1. cation-codoped polar orthorhombic HfO2 containing Ca (6.25% of cation sites) and Nb (12.5% of cation sites), all stresses relaxed to zero, one SQS model Hf26Nb4Ca2O64, homogeneous (not domain-wall) switching with polar and spacer layers swapped: LDA (remark: the same calculation in r2SCAN+rVV10 missed its lab check; another path to the same state is lower; real films switch at far lower fields) intrinsic E_c from the steepest slope of the path (forward) 13.6 MV/cm, theoretical intrinsic coercivity from the steepest slope of the polarization-reversal path, backward 15.4 MV/cm
2. polar orthorhombic (Pca21) Hf0.5Zr0.5O2 with Be on 3.12% of the cation sites and compensating vacancies on 1.56% of the O sites, (001) film at 0% biaxial strain, one quasi-random Zr16Hf15BeO63 cell, uniform polarization reversal with the polar and spacer layers swapping roles: r2SCAN+rVV10 (remark: this method missed its lab check; real films switch at far lower fields) intrinsic E_c from the steepest slope of the path (forward) 11.2 MV/cm, theoretical intrinsic coercivity from the steepest slope of the polarization-reversal path, backward 10.4 MV/cm
3. wurtzite AlN with Y on 8.33% of the cation sites, (0001) film at +1% biaxial strain, one quasi-random Al44Y4N48 cell, uniform polarization reversal through the layered hexagonal structure: PBEsol (remark: the same calculation in r2SCAN+rVV10 missed its lab check; real films switch at far lower fields) intrinsic E_c from the steepest slope of the path (forward) 28.1 MV/cm, theoretical intrinsic coercivity from the steepest slope of the polarization-reversal path, backward 28.0 MV/cm
4. polar orthorhombic (Pca21) ZrO2 with Nd on 6.25% of the cation sites and compensating vacancies on 1.56% of the O sites, 0% biaxially strained (111) film, disorder represented by a single Zr30Nd2O63 SQS, concerted polarization flip via Pbcm as the oxygens pass between cations from one side of their plane to the other: LDA (remark: the same calculation in r2SCAN+rVV10 missed its lab check; real films switch at far lower fields) intrinsic E_c from the steepest slope of the path (forward) 16.1 MV/cm, theoretical intrinsic coercivity from the steepest slope of the polarization-reversal path, backward 15.1 MV/cm
5. polar orthorhombic (Pca21) ZrO2 with Er on 6.25% of the cation sites and compensating vacancies on 1.56% of the O sites, -2% biaxially strained (001) film, disorder represented by a single Zr30Er2O63 SQS, concerted polarization flip via Pbcm as the oxygens pass between cations from one side of their plane to the other: LDA (remark: the same calculation in r2SCAN+rVV10 missed its lab check; real films switch at far lower fields) intrinsic E_c from the steepest slope of the path (forward) 18.5 MV/cm, theoretical intrinsic coercivity from the steepest slope of the polarization-reversal path, backward 17.4 MV/cm
6. polar orthorhombic (Pca21) HfO2 with Al on 12.5% of the cation sites and compensating vacancies on 3.12% of the O sites, Hf28Al4O62 SQS (one configuration), (001) film strained biaxially by 0%, collective polarization reversal with role reversal of polar and spacer layers: PBEsol (remark: the same calculation in r2SCAN+rVV10 missed its lab check; a more distorted form of the stress-free polar phase is lower; real films switch at far lower fields) intrinsic E_c from the steepest slope of the path (forward) 5.7 MV/cm, theoretical intrinsic coercivity from the steepest slope of the polarization-reversal path, backward 6.2 MV/cm
7. polar orthorhombic (Pca21) Hf0.5Zr0.5O2 with Sr on 3.12% of the cation sites and compensating vacancies on 1.56% of the O sites, (111) film at -2% biaxial strain, one quasi-random Zr16Hf15SrO63 cell, uniform polarization reversal through the tetragonal structure: r2SCAN (remark: the same calculation in r2SCAN+rVV10 missed its lab check; the tetragonal structure is distorted; real films switch at far lower fields) intrinsic E_c from the steepest slope of the path (forward) 18.6 MV/cm, theoretical intrinsic coercivity from the steepest slope of the polarization-reversal path, backward 8.7 MV/cm
8. polar orthorhombic (Pca21) HfO2 with S on 3.12% of the anion sites, Hf32O62S2 simulation cell under stress-free conditions, homogeneous 180° switching with the roles of the ferroelectric and spacer layers reversed: r2SCAN (remark: the same calculation in r2SCAN+rVV10 missed its lab check; real films switch at far lower fields) intrinsic E_c from the steepest slope of the path (forward) 18.9 MV/cm, theoretical intrinsic coercivity from the steepest slope of the polarization-reversal path, backward 17.8 MV/cm